HfZrTi$_{2}$S$_{8}$ (hafnium zirconium titanium sulfide) [Cmm2], (001)-plane biaxial strain: +1% by DFT (PBE) → energy difference ΔE with respect to the unstrained lattice 1.585 meV atom⁻¹, mean in-plane normal stress in the tension-positive convention 1.264 GPa
Ba-Pd compound BaPd$_{5}$ [P6/mmm], +6.75% shear, axes [11-20] and [1-100] by PET-MAD-S 1.6 (machine-learned potential) → energy difference ΔE with respect to the unstrained lattice 10.04 meV atom⁻¹, shearing stress 2.533 GPa
ordered CdTe$_{0.5}$Se$_{0.5}$ [P-4m2], (001)-plane biaxial strain: -1.5% by CHGNet 0.3.0 (machine-learned potential) → energy difference ΔE with respect to the unstrained lattice 0.624 meV atom⁻¹, mean in-plane normal stress in the tension-positive convention -0.204 GPa
ordered MoS$_{0.5}$Se$_{1.5}$ [P2/m], +3% shear, axes [010] and [001] by r²SCAN+D3(BJ) → energy difference ΔE with respect to the unstrained lattice 0.946 meV atom⁻¹, shearing stress 0.489 GPa
WMoSTe$_{3}$ [P3m1], +1.2% shear, axes [11-20] and [0001] by rVV10 → energy difference ΔE with respect to the unstrained lattice 0.168 meV atom⁻¹, shearing stress 0.185 GPa
ordered Ta$_{0.5}$Nb$_{0.5}$N [Imm2], +2.4% biaxial strain parallel to (001), zero out-of-plane strain by DFT (PBEsol) → energy difference ΔE with respect to the unstrained lattice 31.45 meV atom⁻¹, mean in-plane normal stress in the tension-positive convention 19.03 GPa
CaGa$_{4}$O$_{7}$ (calcium gallium oxide) [C2/c], (001)-plane biaxial strain: +2% by PET-OMAD-S+D3(BJ) (machine-learned potential) → energy difference ΔE with respect to the unstrained lattice 5.439 meV atom⁻¹, mean in-plane normal stress in the tension-positive convention 3.164 GPa
scandium aluminate (ScAlO$_{3}$) [R32], (0001)-plane biaxial strain: +1% by rigid-ion Morse (force field) → energy difference ΔE with respect to the unstrained lattice 2.742 meV atom⁻¹, mean in-plane normal stress in the tension-positive convention 4.308 GPa
Ga6AlN3As4 [R3m], +1% biaxial strain in the (0001) plane by SevenNet-l3i5+D3(BJ) (machine-learned potential) → energy difference ΔE with respect to the unstrained lattice 1.523 meV atom⁻¹, mean in-plane normal stress in the tension-positive convention 1.383 GPa
Ag [R-3m], +3% uniaxial strain along [1-100] by r2SCAN meta-GGA (remark: doubtful) → energy difference ΔE with respect to the unstrained lattice 4.111 meV atom⁻¹
cubic barium stannate [Pm-3m], +0.5% strain applied along the [111] axis by rigid-ion Morse (force field) → energy difference ΔE with respect to the unstrained lattice 0.263 meV atom⁻¹, tension-positive uniaxial stress 1.201 GPa
Pb$_{2}$MnS$_{3}$ (lead manganese sulfide) [C2/m], (100)-plane biaxial strain: -0.8% by MACE-MPA-0 (machine-learned potential) → energy difference ΔE with respect to the unstrained lattice 0.587 meV atom⁻¹, mean in-plane normal stress in the tension-positive convention -0.500 GPa
Mn2SSe [P-6m2], +1% uniaxial strain along [1-100] by SevenNet-l3i5 (machine-learned potential) (remark: doubtful: it relaxed to a cell whose proportions differ from the given one's by over 8%) → energy difference ΔE with respect to the unstrained lattice 0.547 meV atom⁻¹, tension-positive uniaxial stress 0.973 GPa
LiGeTaO$_{5}$ [C2/c], +1.2% strain applied along the [010] axis by PET-OMat-S (machine-learned potential) → energy difference ΔE with respect to the unstrained lattice 0.864 meV atom⁻¹, tension-positive uniaxial stress 1.764 GPa
In3GaSe3S, sheet, +2.4% biaxial strain in its plane by DFT-LDA → energy difference ΔE with respect to the unstrained lattice 8.725 meV atom⁻¹, mean normal membrane stress (tension positive) 1.776 N/m
CaMgNH [I4$_{1}$md], (100)-plane biaxial strain: -1.5% by DFT-LDA → energy difference ΔE with respect to the unstrained lattice 3.195 meV atom⁻¹, mean in-plane normal stress in the tension-positive convention -2.814 GPa
niobium diarsenide (NbAs$_{2}$) [C2/m], +1% strain applied along the [100] axis by DFT (PBEsol) → energy difference ΔE with respect to the unstrained lattice 1.617 meV atom⁻¹, tension-positive uniaxial stress 3.035 GPa
Mn-Fe-Pt compound MnFePt$_{2}$ [Pmmm], -0.8% strain applied along the [010] axis by MACE-MPA-0 (machine-learned potential) → energy difference ΔE with respect to the unstrained lattice 0.155 meV atom⁻¹, tension-positive uniaxial stress -0.455 GPa
Li$_{2}$CuW$_{2}$O$_{8}$ (lithium copper tungsten oxide) [P-1], +3% uniaxial deformation along [100], cell otherwise fixed by PET-OMat-S (machine-learned potential) → energy difference ΔE with respect to the unstrained lattice 5.697 meV atom⁻¹, tension-positive uniaxial stress 5.199 GPa
thortveitite (Sc2Si2O7) [C2/m], +2% biaxial strain in the (001) plane, other dimensions held by PET-OMAD-S (machine-learned potential) → energy difference ΔE with respect to the unstrained lattice 9.952 meV atom⁻¹, mean in-plane normal stress in the tension-positive convention 6.641 GPa
ordered Si$_{0.5}$Ge$_{0.5}$ [Pmm2], (001)-plane biaxial strain: -1.5% by GFN1-xTB (tight binding) → energy difference ΔE with respect to the unstrained lattice 3.872 meV atom⁻¹, mean in-plane normal stress in the tension-positive convention -1.768 GPa
Ti-V compound TiV$_{2}$ [Fd-3m], +1.5% strain applied along the [111] axis by PET-OMat-S (machine-learned potential) → energy difference ΔE with respect to the unstrained lattice 0.025 meV atom⁻¹, tension-positive uniaxial stress -0.053 GPa
In4GaAlN6 [Cm], +2% uniaxial strain along [001] by PET-OMAD-S (machine-learned potential) → energy difference ΔE with respect to the unstrained lattice 2.853 meV atom⁻¹, tension-positive uniaxial stress 3.278 GPa
Ga$_{2}$Al$_{3}$As$_{3}$Sb$_{2}$ [R3m], (11-20)-plane biaxial strain: +1% by SevenNet-l3i5 (machine-learned potential) → energy difference ΔE with respect to the unstrained lattice 1.610 meV atom⁻¹, mean in-plane normal stress in the tension-positive convention 0.976 GPa
L10 NiCu [P4/mmm], (001)-plane biaxial strain: -0.8% by EAM (force field) → energy difference ΔE with respect to the unstrained lattice 0.875 meV atom⁻¹, mean in-plane normal stress in the tension-positive convention -1.552 GPa
LaY4N5 [R-3m], +1% biaxial strain in the (0001) plane by PET-MAD-S 1.6 (machine-learned potential) → energy difference ΔE with respect to the unstrained lattice 3.087 meV atom⁻¹, mean in-plane normal stress in the tension-positive convention 3.171 GPa
chloromagnesite (magnesium chloride), (0001)-plane biaxial strain: +2% by PBE+D3(BJ) → energy difference ΔE with respect to the unstrained lattice 4.454 meV atom⁻¹, mean in-plane normal stress in the tension-positive convention 1.602 GPa
beta-Si3N4 [P63/m], +2.25% shear strain between [11-20] and [1-100] by SevenNet-0 (machine-learned potential) → energy difference ΔE with respect to the unstrained lattice 1.841 meV atom⁻¹, shearing stress 2.481 GPa
TaW2SnSe3S5 [P3m1], +2.4% biaxial strain in the (0001) plane, other dimensions held by rev-vdW-DF2 (remark: doubtful: it includes the strain energy of another functional's geometry) → energy difference ΔE with respect to the unstrained lattice 4.763 meV atom⁻¹
GaSb3SeTe5 [Imm2], +1% uniaxial strain along [010] by DFT (PBEsol) → energy difference ΔE with respect to the unstrained lattice 1.309 meV atom⁻¹, tension-positive uniaxial stress 1.267 GPa
LaYGa$_{2}$O$_{6}$ (lanthanum yttrium gallium oxide) [R32], +2% uniaxial deformation along [0001], cell otherwise fixed by PET-OMat-S (machine-learned potential) → energy difference ΔE with respect to the unstrained lattice 3.748 meV atom⁻¹, tension-positive uniaxial stress 4.985 GPa
Hf$_{3}$SnSe$_{2}$S$_{6}$, ultrathin sheet, ε$_{biax}$ = +0.75% in plane by DFT (PBE) → energy difference ΔE with respect to the unstrained lattice 1.172 meV atom⁻¹, mean normal membrane stress (tension positive) 0.613 N/m